Task: estimate the RPBE result for Al at the W(001)/TiN(001) coincidence interface (Γ = 1/0.80 atoms/nm², 8:9 interface supercell, twisted by 45°, TiN lattice strained -0.2% and -0.2%) (remark: the same calculation in r2SCAN missed its lab check; an idealized interface, with no sites tried inside the TiN).
Answer: Rice-Wang change in the work of separation per solute atom (negative if embrittling) (solute on the TiN fracture surface) 2.14 eV

Task: estimate the rev-vdW-DF2 on r2SCAN+rVV10 geometries result for one NO molecule in Si22C22O33H66 supercell representing low-k OSG (SiCOH) with one terminal methyl per Si (at the bottleneck in one periodic cell, closest contact 2.47 Å between O of the gas and H of the glass, opening centred 1.61 Å from the nearest atom of the undisturbed structure) (remark: not checked against measurements; the glass is a bond-switching model; the search can miss sites where the gas takes an electron or reacts; what the saddle joins is unconfirmed; a lower path may be missing; the top is approximate, as no saddle converged).
Answer: barrier to permeation (highest point of the easiest path through the glass, relative to the free gas) 0.13 eV and barrier to diffusion (highest point of the easiest path through the glass, relative to the lowest site) 0.33 eV

Task: estimate the PW6B95-D3(BJ)//ωB97X-D3(BJ) result for the gas-phase protolysis Ni(CH2CHCH2)Cp + HBr → NiCpBr + CH3CHCH2 (remark: the same calculation in ωB97M-V missed its lab check on transition metals' reaction enthalpies).
Answer: reaction enthalpy at 298 K -93.6 kJ/mol

Task: estimate the HSE06 on r2SCAN geometries result for a Zn atom (bonded to 4 O; 3.55 Å from the defect) at interstitial H (charge -1; as a hydroxyl; nearest metals Zn at 2.5 Å, In at 2.7 Å, Zn at 2.7 Å, Zn at 2.8 Å and In at 3.1 Å) in amorphous In-Ga-Zn oxide (In:Ga:Zn = 2:1:3) (remark: such values missed their lab check; a learned potential made the glass; metals trap two of the electrons, and in HSE06 such forms are almost never as stable as charge +1; includes a lasting rearrangement of the glass).
Answer: quadrupole coupling C_Q of ⁶⁷Zn 13.8 MHz

Task: estimate the DFT-r2SCAN result for an O atom (bonded to 2 In, 1 Ga and 1 Zn; 3.95 Å from the defect) at an O vacancy (charge 0; the missing O was bonded to 2 In and 1 Ga; nearest metals In at 1.6 Å, Ga at 1.7 Å, In at 2.2 Å, In at 3.1 Å and Zn at 3.5 Å) in amorphous In-Ga-Zn oxide (In:Ga:Zn = 3:1:1) (remark: not checked against measurements; a learned potential made the glass; with the core hole its sign may differ).
Answer: initial-state O 1s binding-energy shift (relative to its element's mean in the defect-free film) 0.49 eV and initial-state O 1s binding-energy shift (relative to the same atom without the defect) 0.07 eV

Q: What does DFT-r2SCAN give for N_i migration in tantalum disilicide (P6222) (rate-limiting transition state for 3D diffusion, N with 3 Si and 1 Ta neighbors)?
A: The Bader charge of N is -2.18 e and the Bader volume of N is 11.2 Å³.

Task: estimate the rev-vdW-DF2 result for an ordered monolayer of the amine C10H6F17N (R-NH2 → RNH2*, R = 1H,1H,2H,2H-perfluorodecyl) on bare monoclinic ZrO2(001) (3.73 molecules per nm², 1 per cell) (remark: this kind of calculation missed its lab check; such tilts were far too large).
Answer: tilt of the tails from the surface normal 8 degrees

Task: estimate the DFT-r2SCAN result for a Zn atom (bonded to 4 O; 3.90 Å from the defect) at an O vacancy holding two H (charge +2; as one H on metal and a hydroxyl; the missing O was bonded to 4 Zn; nearest metals Zn at 1.9 Å, Zn at 1.9 Å, Zn at 2.3 Å, Zn at 2.9 Å and Zn at 3.1 Å) in amorphous ternary oxide containing gallium and zinc in a mole ratio of 1 to 5 (remark: such values missed their lab check; a learned potential made the glass).
Answer: quadrupole coupling C_Q of ⁶⁷Zn -42.3 MHz and field-gradient asymmetry η 0.40

Q: What does DD-r2SCAN give for Cu substituting for Si (CuSi) in 3C-silicon carbide (F-43m) (spin-polarized, total moment 3 μB at charge state 0 and 2 μB at charge state -1) (remark: the spin is unsure)?
A: The mass-weighted displacement ΔQ between the charge states (0/-1) is 0.85 amu^½ Å and the largest displacement of an atom between the charge states (0/-1) is 0.07 Å.

Q: What does DD-r2SCAN + one-dimensional multiphonon theory with HSE06 coupling give for Sc on C's site in C (Fd-3m) (net spin 0 μB at charge +1 and 1 μB at charge 0) (remark: the spin is unsure; may be a broken-symmetry spin state; from an extrapolated curve; such values missed their lab check badly, and real capture can be far faster)?
A: The direct multiphonon capture cross-section at 300 K (hole capture at charge 0) is 1e-21 cm².

Q: What does RPBE give for zirconium nitride (Fm-3m) (pure shear stress on the (111) plane in the [1-10] direction)?
A: The true shear stress (at 1.4% shear strain) is 2.17 GPa, the true shear stress (at 3.5% shear strain) is 5.43 GPa, the true shear stress (at 7% shear strain) is 10.9 GPa, the true shear stress (at 10.5% shear strain) is 15.9 GPa, the true shear stress (at 14% shear strain) is 20.1 GPa and the true shear stress (at 17.5% shear strain) is 23.2 GPa.

Q: What does optB86b-vdW give for a parallel bilayer of GaSe-type AlSe on ZrS2 in AbC AbbA stacking (sites lettered from the bottom, anions in capitals, strained to a common lattice) (remark: not checked against measurements)?
A: The valence band maximum relative to the vacuum above is -5.996 eV and the conduction band minimum relative to the vacuum above is -5.290 eV.

Q: What does LAK on r2SCAN geometries give for SiGe (F-43m) with a substitutional beryllium concentration of 1.5×10²¹ cm⁻³ (6.25% of the germanium sublattice) (ordered alloy phase, periodic dopants in the neutral charge state, undoped r2SCAN lattice vectors, spin-orbit effects omitted) (remark: the same calculation in HSE06 missed its lab check)?
A: The optical effective mass (undoped host with as many holes in rigid bands) is 0.405 m_e and the unscreened plasma energy (undoped host with as many holes in rigid bands) is 3.16 eV.

Task: estimate the RPBE result for the vacancy-Mo pair (VAg–MoAg) in fcc silver (minimum-energy geometry along the jump path).
Answer: local moment on the solute 2.8 μB and change in the total moment from the defect 3.7 μB

Q: What does DFT-r2SCAN give for Sb substituting for Si (SbSi) in sinoite (disilicon dinitride oxide) (spin-polarized, total moment 1 μB at charge state 0 and 0 μB at charge state -1) (remark: such values missed their lab check)?
A: The relaxation energy (charge 0, from the geometry of charge -1) is 1.18 eV, the Huang Rhys factor (charge 0, from the geometry of charge -1) is 39, the effective phonon energy (charge 0, along the 0/-1 configuration coordinate) is 25 meV, the relaxation energy (charge -1, from the geometry of charge 0) is 1.30 eV, the Huang Rhys factor (charge -1, from the geometry of charge 0) is 37 and the effective phonon energy (charge -1, along the 0/-1 configuration coordinate) is 30 meV.

Task: estimate the r2SCAN+rVV10 result for Ca and Hf co-doped wurtzite AlN (8.33% and 8.33% of cation sites, respectively) (-3% biaxially strained (0001) film, disorder represented by a single Al40Ca4Hf4N48 SQS, concerted polarization flip through the flat-layered hexagonal structure).
Answer: volume per cation site (at the transition state) 20.56 Å³, c/a ratio (at the transition state) 1.583 and calculated band gap (at the transition state) 2.87 eV

Q: What does rev-vdW-DF2 give for SiH3SiH2 on Ni/Si-terminated NiSi(111) + 0.6 iPr-dad/nm² precoverage (1.54 nm² cell, iPr-dad: 1,4-diisopropyl-1,4-diazabutadiene) (remark: this method missed its lab check on clean surfaces)?
A: The formation energy (against SiH4(g) and H2(g)) is -1.05 eV.

Q: What does HSE06 ΔSCF give for a Si atom (bonded to 3 O at 1.61 to 1.62 Å and 1 Cl at 2.03 Å; bonded to the added Cl; 3.7 Å into the amorphous SiO2 from the interface) at an O dangling bond (backed by one Si) with Cl in place of the O (charge 0; 5.5 Å into the amorphous SiO2 from the interface) in a stack of SiO2 film on the Si(001) substrate in model 3 (remark: atoms' shifts narrowly missed their lab check; one small model of the interface; the frozen core made Si's shifts 12% too large in test molecules; includes this model's interface dipole)?
A: The core-level Si 2p binding-energy shift (relative to the mean line inside the Si without the defect) is 4.19 eV.

Q: What does r2SCAN+rVV10//rev-vdW-DF2 give for the reaction Rh(cod)(Cp)* → Rh(cod)* + (Cp)* on Rh(111) precovered with 7.6 CO per nm² (1.57 nm² cell, cod: 1,5-cyclooctadiene) (remark: the same calculation in rev-vdW-DF2 missed its lab check on clean surfaces' barriers; the path may rise further; any barrier to entering the layer is left out; only an estimate, as no saddle converged; the slab's lower magnetic state isn't used)?
A: The energy of the transition state relative to the gas-phase reactant is -2.59 eV.

Q: What does HSE06 on r2SCAN geometries give for an O atom (bonded to 3 In at 2.03 to 2.14 Å) in amorphous indium gallium zinc oxide with an atomic ratio of In:Ga:Zn = 4:1:1 (undefected host, quenched structure no. 5) (remark: such values missed their lab check; a learned potential made the glass)?
A: The quadrupole coupling C_Q of ¹⁷O is 5.43 MHz.

Q: What does DFT-r2SCAN give for an N dangling bond (backed by two Si and one Al) with added F near the interface of Si3N4 on the polar faces of Al0.25Ga0.75N (1.1 Å into the amorphous Si3N4 from interface 1, the metal face, (0001), of Al0.25Ga0.75N against Si3N4) (remark: one site in one model; the site was built around H, so may be tight; a lower structure may be missing; the passivant doesn't stay bonded at the defect; the defect moves or rebonds away from this site; not checked against measurements)?
A: The binding energy (positive if bound) relative to a free F atom (charge -1 before and after) is 2.34 eV, the binding energy (positive if bound) relative to a free F atom (Fermi level at mid-gap of Al0.25Ga0.75N) is 2.37 eV and the binding energy (positive if bound) relative to a free F atom (Fermi level at the CBM of Al0.25Ga0.75N) is 3.82 eV.

Q: What does DFT-r2SCAN give for a Ga atom (bonded to 6 O; 2.43 Å from the defect) at interstitial H (charge +1; as a hydroxyl; nearest metals Ga at 2.4 Å, In at 2.6 Å, In at 2.7 Å, In at 2.8 Å and In at 3.1 Å) in amorphous ternary oxide containing indium and gallium in a mole ratio of 3 to 1 (remark: not checked against measurements; a learned potential made the glass; without the cell's charged background, about 0.2 eV higher per unit of positive charge; with the core hole its sign may differ)?
A: The initial-state Ga 1s binding-energy shift (relative to its element's mean in the defect-free film) is -0.40 eV and the initial-state Ga 1s binding-energy shift (relative to the same atom without the defect) is 0.12 eV.

Q: What does RPBE//rev-vdW-DF2 give for SiH2Cl2* ⟶ SiHCl2* + H* on a 8.9 nm⁻² Cl-precovered, Si-terminated IrSi(011) surface (b < a < c) (supercell area of 1.57 nm²) (remark: not checked against measurements; the layer rearranges into a higher form than its reference, and a lower one may exist; an adsorbed state may be short-lived)?
A: The reaction energy (each species adsorbed separately) is 0.68 eV.

Q: What does RPBE on r2SCAN+rVV10 geometries give for a short-circuited metal-insulator-metal stack (metal: Pt(111), insulator: wurtzite Al0.67Sc0.33N(0001)) (8 cation planes thick, ordered alloy with zigzag chains of the rarer cation, fcc Pt strained to fit the film, single domain, with 1/3 O added for each outermost cation at its top interface, polarized toward the top interface) (remark: not checked against measurements; an interface reacted)?
A: The out-of-plane electric field in the film (negative if it opposes the polarization) is -3.7 MV/cm.